Simulation summary

BaRaPdO3 (C2/c) was studied in PET-MAD-S 1.6 (machine-learned potential) (remark: doubtful: the cell and its end members may not have kept one structure), where its E_mix (ref. Ra2PdO3 and Ba2PdO3, both Immm) equals -25.87 meV/atom. Within PET-OMat-S (machine-learned potential), PtSrO3 (Imma, no. 74) is found to have a lowest q = 0 optical phonon frequency ν_opt (minus sign if imaginary) of 40.83 cm⁻¹. Measurements on BeS (F-43m) find a formation enthalpy of -56 kcal/mol (zincblende, 298.15 K, solution calorimetry). zinc-blende BeS (F-43m) was studied in RPA@r²SCAN, where its ΔE_f equals -1.40 eV/atom. Within GGA-PBEsol, ordered Ga0.5Al0.5P (R-3m, no. 166) (+3% biaxial strain in the (0001) plane) is found to have an atomic volume of 21.6 Å^3/atom.